| formula | symmetry | system | theory | remark | result |
|---|---|---|---|---|---|
| an adatom of Bi on free-standing monolayer 1T-ZrSe2 | - | - | DFT-HSE06 | such sites, shapes and spins missed their lab check | Bi height above the top atomic layer in charge state +1 1.70 Å; Bader charge of the Bi atom in charge state +1 0.64 e; μ_spin, net, at charge 0 1 μB; shortest Bi–Se bond length, charge state 0 2.64 Å; Bi height above the top atomic layer in charge state 0 1.84 Å; Bader charge of the Bi atom in charge state 0 0.38 e |
| the gas-phase dissociative electron attachment e⁻ + GaEtCl → GaEt + Cl⁻ | - | - | r2SCAN-D4//ωB97X-D3(BJ) | not checked against measurements | thermodynamic threshold (T = 0 K) -0.29 eV |
| surface reaction Ru(cyclo[C(CHCH3)CHCHCHCHCH])(chd)(ads) → Ru(chd)(ads) + cyclo[C(CHCH3)CHCHCHCHCH](ads) on Ru(10-11) | - | chd: 1,3-cyclohexadiene | rev-vdW-DF2 | this method puts whole depositions too far uphill | energy change of the surface reaction, each species adsorbed on its own -0.33 eV |
| monoclinic zirconia | P2_1/c, no. 14 | C substitutional on O, charge -2, at a 4-fold site of O, C1 symmetry, local vibrational mode: the only one | HSE06 at r2SCAN's lattice | its lab check passed, but had no case like this; may lie within the host's longitudinal optical band | harmonic vibrational frequency 829 cm^-1 |
| conversion of NH3 and SiH(SiH3)3 to SiH(NH2)(SiH3)2 and SiH4 in an aqueous medium | - | undissociated molecules at 1 mol/L in pure water, no explicit solvent | r2SCAN-D4/SMD//B3LYP-D4 | checked against only a few measurements | Gibbs free energy of reaction at 25 °C -13.9 kJ/mol |
| the reaction Ni(Me-amd)* → Ni* + Me-amd* on Si-terminated NiSi2(111) | - | Me-amd: N,N'-dimethylacetamidinate | harmonic transition-state theory on RPBE//rev-vdW-DF2 | a much lower path may exist | base-10 logarithm of the forward reaction rate constant in s⁻¹ at 200 °C -0.5; base-10 logarithm of the forward reaction rate constant in s⁻¹ at 300 °C 1.8; base-10 logarithm of the forward reaction rate constant in s⁻¹ at 400 °C 3.4; log10 k_b (s⁻¹ per site, unit coverages) at 300 °C 6.5 |
| decomposition of adsorbed CHCHCCHCH to adsorbed CHCHCCH and adsorbed CH on the Cu(111) surface | - | - | rev-vdW-DF2 | not checked against measurements | energy change of the surface reaction, each species adsorbed on its own 1.51 eV |
| Ag on Sn's site in free-standing monolayer 1T-SnS2 | - | - | dielectric-dependent range-separated hybrid r2SCAN | the same atoms are lower as another defect; such values missed their lab check | ε(+1/0) − E_v 1.24 eV; E_c − ε(+1/0) 2.35 eV; (+1/0) transition level referenced to vacuum -6.79 eV |
| dissociative electron attachment to gas-phase WS3 yielding WS2⁻ + S | - | - | r2SCAN-D4//ωB97X-D3(BJ) | not checked against measurements | thermodynamic threshold (T = 0 K) 2.44 eV |
| amorphous InGaZnO4 with 6.9 OH groups/nm² | - | surface Zn atom (bonded to 4 O; 2.5 Å below the adsorbate-free surface's top heavy atom) beside the adsorbed product of the step O-AlMe2* + H2O → O-AlMe(OH)* + CH4 (earlier: AlMe3 monomer binds at O-H and loses Me as CH4), coverage 0.86 per nm² | r2SCAN on r2SCAN+rVV10 geometries | one small patch, and a learned potential made the glass; the surface is metastable, as it has a lower form; the product may have lower forms | ground-state Bader charge of Zn 1.31 e; final-state Bader charge of Zn, including the core-hole charge 1.91 e |
| a-InZnO (In:Zn = 1:2) | - | O atom (bonded to 1 In and 3 Zn; 3.01 Å from the defect) at interstitial H (charge -1; as H on metal; nearest metals Zn at 1.5 Å, In at 2.2 Å, Zn at 2.5 Å, In at 2.6 Å and Zn at 2.8 Å) | LAK on r2SCAN geometries | such values missed their lab check; a learned potential made the glass; usually not the lowest form at this charge; includes a lasting rearrangement of the glass | ¹⁷O QCC (C_Q) 4.13 MHz |
| loss of one H atom from adsorbed IrH(CO) to the Ir(111) surface, leaving Ir(CO)* and H* | - | - | harmonic transition-state theory on RPBE//rev-vdW-DF2 | - | base-10 logarithm of the forward reaction rate constant in s⁻¹ at 200 °C 10.7; base-10 logarithm of the forward reaction rate constant in s⁻¹ at 300 °C 11.2; base-10 logarithm of the forward reaction rate constant in s⁻¹ at 400 °C 11.5; log10 k_b (s⁻¹ per site, unit coverages) at 300 °C 11.9 |
| a-Si3N4 with 4.3 NH2/nm² and 4.3 NH/nm² | - | reaction [C7H5O2]* + MoO2Cl2 → Cl* + [C7H5O2]MoO2Cl at a full inhibitor layer of benzoic acid (bound by PhCOOH + NH2* → C7H5O2* + NH3; 4.3 per nm²), 1.16 nm² cell, gas at 10 Pa | transition-state theory on HSE06-D3(BJ)//r2SCAN+rVV10 | not checked against measurements; a higher saddle may lie on the way; its edge-sharing tetrahedra may be unusually reactive; one patch of a glass that a learned potential made; the slab has a lower form; with estimated vibrations | lg(r_net / s⁻¹) per site, competing pathways excluded, T = 250 °C -23.6; lg(r_net / s⁻¹) per site, competing pathways excluded, T = 400 °C -18.4; lg(r_net / s⁻¹) per site, competing pathways excluded, T = 550 °C -15.0 |
| nickel monoaluminide (NiAl) | Pm-3m, no. 221 | under a constant hydrostatic tension of 2 GPa, in tension along [111], other stresses relaxed, stress and strain counted from the hydrostatic state | DFT-r2SCAN | past the first instability in r2SCAN | ε_trans (⊥ load, ⊥ [1-10]) at ε_axial = +27.5% -5.1 %; ε_trans (⊥ load, ⊥ [1-10]) at ε_axial = +30% -5.6 % |
| fluorinated wurtzite ZnO(10-10), with 11.9 F per nm² | - | surface Zn atom (bonded to 3 O, and to Cl of the adsorbate; 2.6 Å below the adsorbate-free surface's top heavy atom) beside reacted MoO2Cl2 (split into ClMoO2 (on F, O and Zn) and Cl (on Zn)), coverage 0.75 per nm² | PBEsol ΔSCF on r2SCAN+rVV10 geometries | its lab check passed, but had no case like this; the surface is metastable, as it has a lower form; other products may be lower | Zn 2p3/2 core-level shift with respect to the substrate line 0.20 eV |
| near-interface H interstitial at Al2O3 on GaN(0001) | - | 0.6 Å into the amorphous Al2O3 from interface 1, the Ga face, (0001), of GaN against Al2O3, bonded to 1 O at charge +1, bonded to 1 Al at charge -1 | DFT-HSE06 | one site in one model; its depth differs with its charge | net spin magnetic moment in charge state -1 0.00 μB; shortest bond length of the H atom, to Al, charge state -1 1.615 Å; IAO-based partial atomic charge on H at total charge -1 -0.25 e |